DFT-HSE06 run on zinc blende SiGe, cadmium on the silicon site, an ordered alloy, charge 0, spin 1, about C3v symmetry, nucleus: Ge with 3 Si at 2.36 to 2.38 Å and 1 Cd at 2.60 Å, with the most spin, mean of 3 alike (remark: the ground state is unsure; probably depends on the cell's size; the isotropic part lacks core polarization) finished: ⁷³Ge hyperfine principal value A1 (ordered by increasing magnitude) = -4.63 MHz, intermediate-magnitude principal value of the ⁷³Ge hyperfine tensor = -5.17 MHz, principal ⁷³Ge HFCC of greatest magnitude = -24.7 MHz
DFT-HSE06 run on Ge (germanium), nitrogen–oxygen complex (N_Ge–O_i), at the measured lattice, charge 0, spin 1/2, about C1 symmetry, nucleus: Ge with 4 Ge at 2.45 Å, 4.03 Å from the atom with the most spin, the higher in isotropic coupling's size of 2 such (remark: the isotropic part lacks core polarization) finished: ⁷³Ge hyperfine principal value A1 (ordered by increasing magnitude) = -13.2 MHz, intermediate-magnitude principal value of the ⁷³Ge hyperfine tensor = -13.7 MHz, principal ⁷³Ge HFCC of greatest magnitude = -19.1 MHz